Calculated properties

crystal	space group	method	result
In4RhCa	Pmma, orthorhombic	DFT-r2SCAN	bulk modulus 68 GPa
Pbam PbZrO3(100) on Pm-3m Ca3BiN(110)	-	r²SCAN+rVV10 with HSE06 band edges	valence offset (film less substrate) -2.94 eV; conduction offset (film less substrate) -0.114 eV